Computed values

- Hf2 Ni1 O6 in P2₁2₁2: r²SCAN+U magnetic moment per atom 0.00 μB/atom
- Fe1 In2 Mn1 O6 in Pnma: r²SCAN+U+rVV10 magnetic moment per atom 0.00 μB/atom
- Mn2 Mo1 Ta1 in Fm3̄m: r²SCAN magnetic moment per atom 0.00 μB/atom
- Ca1 Nb2 S6 in P2₁/c: r²SCAN magnetic moment per atom 0.00 μB/atom
- kesterite Cu₂ZnGeS₄ in I4̄: r²SCAN magnetic moment per atom 0.00 μB/atom
- Co1 Ge1 Li1 in P4/nmm: r²SCAN magnetic moment per atom 0.00 μB/atom
- Al1 Bi1 V3 in R3m: r²SCAN+rVV10 (remark: the magnetic order is undecided) magnetic moment per atom 0.13 μB/atom
- Ag3 Br6 Lu1 in P2/c: r²SCAN+rVV10 magnetic moment per atom 0.00 μB/atom
- Pd1 Te4 in C2/c: r²SCAN+rVV10 magnetic moment per atom 0.00 μB/atom
- Al2CS in P-3m1: r²SCAN+rVV10 magnetic moment per atom 0.00 μB/atom
- Hf2 Mo2 N1 in Pmmm: r²SCAN magnetic moment per atom 0.00 μB/atom
- B2 C2 Mg1 in Pnnm: r²SCAN+rVV10 magnetic moment per atom 0.00 μB/atom
- Al4 C2 Ge1 in C2/m: r²SCAN magnetic moment per atom 0.00 μB/atom
- N1 O7 Ti1 V1 in Pbca: r²SCAN+rVV10 magnetic moment per atom 0.00 μB/atom
- O2 Zr1 in I4/mmm: r²SCAN magnetic moment per atom 0.00 μB/atom
- C1 Ni1 Sr1 in Cmce: r²SCAN (remark: the magnetic order is undecided) magnetic moment per atom 0.00 μB/atom
- Fe2 Ir1 Mn1 O6 in R3̄: r²SCAN+U magnetic moment per atom 0.40 μB/atom
- Cs1 Sb1 Te2 in R3̄m: r²SCAN+rVV10 magnetic moment per atom 0.00 μB/atom
- H6 Mg2 Mn1 in Fm3̄m: r²SCAN magnetic moment per atom 0.11 μB/atom
- Mn2 P1 in P4/nmm: r²SCAN magnetic moment per atom 0.00 μB/atom
- Al1 Si1 in F4̄3m: r²SCAN magnetic moment per atom 0.00 μB/atom
- Al1 Au3 O4 in P1̄: r²SCAN magnetic moment per atom 0.00 μB/atom
- Sn2IrO6 in R-3m: r²SCAN+rVV10 magnetic moment per atom 0.06 μB/atom
- NaCdBi in Pnma: r²SCAN magnetic moment per atom 0.00 μB/atom
- Sr1 Te2 Zn1 in P4₂/mmc: r²SCAN magnetic moment per atom 0.00 μB/atom
- BaWC2 in Cmce: r²SCAN+rVV10 magnetic moment per atom 0.00 μB/atom
- MgAl2Se4 in P-42m: r²SCAN+rVV10 magnetic moment per atom 0.00 μB/atom
- Lu2 O5 V1 in I4̄: r²SCAN+U magnetic moment per atom 0.12 μB/atom
- Ga2 Sc3 in P3̄m1: r²SCAN magnetic moment per atom 0.00 μB/atom
- Fe6In7GaO21 in P21/m: r²SCAN+U magnetic moment per atom 0.00 μB/atom
- Co1 Ir1 Mn1 Si1 in C2: r²SCAN magnetic moment per atom 0.00 μB/atom
- Cr1 Nb1 O5 in C2: r²SCAN+U+rVV10 magnetic moment per atom 0.00 μB/atom